[HSE] Co1 Nb1 Ta1 Ti1 (#216) (remark: doubtful: a missing or small moment may come from starting with too little spin, or none): E_form = 0.11 eV per atom
[r²SCAN] Al1 In3 N2 Sb2 (#38): E_form = 0.07 eV per atom
[rVV10] C18H10Cl2Bi2 (#14): E_form = 0.06 eV per atom
[PET-OMAD-S (machine-learned potential)] Ag7Al (Fm-3m): E_form = -0.04 eV per atom
[HSE] Bi2 Hf1 P2 Ti3 (#156) (remark: doubtful: it includes the strain energy of another functional's geometry): E_form = -0.87 eV per atom
[SOGGA11] Co2 Ir1 Ni1 (#123): E_form = 0.01 eV per atom
[r²SCAN] Au1 H6 Li1 Rb2 (#139): E_form = -0.22 eV per atom
[SevenNet-l3i5 (machine-learned potential)] Ca1 Lu4 O8 Sr1 (#38): E_form = -3.42 eV per atom
[SevenNet-l3i5 (machine-learned potential)] Fe2 Mn1 Pt1 (#225): E_form = -0.13 eV per atom
[RPA@r²SCAN] Ni1 O3 Sr1 (#221): E_form = -1.64 eV per atom
[GGA-PBEsol] Al6 O12 Pb4 Te1 (#217): E_form = -2.25 eV per atom
[PET-OMAD-S (machine-learned potential)] Mg5 Se4 Sn1 Te2 (#25): E_form = -0.79 eV per atom
[MACE-MPA-0 (machine-learned potential)] Ag1 Co4 Ni3 (#115): E_form = 0.14 eV per atom
[rev-vdW-DF2] NbTaS2Se2 (C2/m): E_form = -1.00 eV per atom
[r²SCAN] Co2 Ge1 Ni1 Si2 (#123): E_form = -0.15 eV per atom
[r²SCAN+rVV10] Ag1 Al1 S2 (#33) (remark: doubtful: it includes the strain energy of another functional's geometry): E_form = -0.94 eV per atom